First-principles data

Task: estimate the a fit to the RPA's screening (on r²SCAN's bands) result for orthorhombic Sr2SiSe4 (No. 40).
Answer: inverse range of the dielectric screening 1.21 Å⁻¹

Q: What does GW (G0W0 from r²SCAN) give for orthorhombic yttrium trifluoride (start: r²SCAN)?
A: The computed VBM–CBM gap is 12.3 eV.

Q: What does r²SCAN+rVV10 give for CaPb2 (I41/amd)?
A: The density is 8.63 g/cm³, the formation energy with respect to competing phases is 32 meV atom⁻¹, the atomisation energy per atom is 3.27 eV/atom and the DOS(EF) is 0.41 per eV per atom.

Task: estimate the r²SCAN+rVV10 result for rhombohedral Ba2BiTaO6.
Answer: cell volume per atom 16 Å^3/atom

Task: estimate the G0W0 from r²SCAN (with r²SCAN's spin-orbit coupling added) result for Ag2ZnSiTeS3 (Cm).
Answer: smallest direct bandgap in single-shot GW (G₀W₀) with spin–orbit effects 1.95 eV and computed minimum direct gap minus fundamental gap from G0W0 with spin-orbit coupling 0.14 eV

Q: What does r2SCAN give for rhombohedral Ti5Al2C2N (No. 166)?
A: The formation energy is -1.0 eV/atom.

Q: What does PBEsol give for orthorhombic Y3Fe2Si3 (No. 63) (compare: mixture)?
A: The volume V from the PBE functional revised for solids (PBEsol) is 17.70 Å^3/atom, the formation energy calculated with the PBEsol functional is -0.733 eV/atom and the largest magnetic moment on any atom in GGA-PBEsol is 0.00 μB.

Q: What does r2SCAN give for the cubic CuAl7(331) surface (No. 225)?
A: The γ_surf is 1.1 J/m^2.

Q: What does r²SCAN+rVV10 give for SnSi2O6 (C2/c)?
A: The electron effective mass m* is 0.50 mₑ.

Q: What does HSEsol give for triclinic CaCd3Zn8Te12 (No. 1)?
A: The cell volume per atom is 30 Å^3/atom.

Task: estimate the HSEsol result for monoclinic AgAlSeS (No. 9).
Answer: computed minimum direct band gap 2.61 eV, computed electronic band gap Eg with SOC included 2.59 eV, density 4.59 g/cm³ and formation energy with respect to competing phases 4 meV atom⁻¹

Task: estimate the r2SCAN result for the tetragonal ordered Sr0.0625Ca0.9375GeN2(110) surface (No. 82).
Answer: γ_surf 1.4 J/m^2

Q: What does PBEsol give for orthorhombic Ti63Bi (No. 42)?
A: The density is 4.97 g/cm³, the formation energy with respect to competing phases is 22 meV atom⁻¹ and the DOS(EF) is 0.98 per eV per atom.

Task: estimate the r²SCAN+rVV10 result for monoclinic KBa3LaIn4Bi5 (No. 7).
Answer: cell volume per atom 35 Å^3/atom

Q: What does r2SCAN give for WRu6In5 (Cmmm)?
A: The density is 11.73 g/cm³, the formation energy with respect to competing phases is 117 meV atom⁻¹, the atomisation energy per atom is 4.85 eV/atom and the DOS(EF) is 0.45 per eV per atom.

Task: estimate the r²SCAN+rVV10 result for orthorhombic TiV2Mo (No. 71).
Answer: compression modulus 166 GPa

Q: What does r2SCAN give for orthorhombic W4GaC2 (No. 63)?
A: The cell volume per atom is 13 Å^3/atom.

Task: estimate the a learned potential, harmonic, on a structure that the potential relaxed and DFT didn't result for monoclinic Pb8BiIn15O40 (No. 8).
Answer: lowest zone-center optical phonon frequency (MLIP, imaginary shown as negative) -11 1/cm, MLIP highest zone-center phonon frequency without the non-analytical correction 744 1/cm, lowest vibrational wavenumber among modes that double the unit cell (machine-learned force field, negative when imaginary) -19 1/cm, largest imaginary phonon frequency from a machine-learning potential (given as negative, 0 if none) -19 1/cm and highest phonon frequency from a machine-learned interatomic potential 745 1/cm

Task: estimate the PBEsol result for cubic TaMn (No. 221).
Answer: shear modulus 117 GPa and Young's modulus of elasticity 306 GPa

Task: estimate the HSE06 result for monoclinic LiAl2Te3I (No. 8).
Answer: computed VBM–CBM gap 2.7 eV

Q: What does PBEsol give for the hexagonal NdVGe3(21-30) surface (No. 194)?
A: The electron work function is 4.4 eV.

Q: What does r2SCAN give for the rhombohedral Mg2Co3Si(0001) surface (No. 166)?
A: The electron work function is 3.8 eV.

Q: What does r²SCAN+rVV10 give for a neutral missing S atom in tetragonal In2GeS (No. 122)?
A: The change in total cell magnetization due to one vacancy is 0.00 μB.

Task: estimate the r²SCAN+rVV10 result for the cubic Cu4ZrTe4(100) surface (No. 215) (remark: may be polar).
Answer: γ_surf 1.1 J/m^2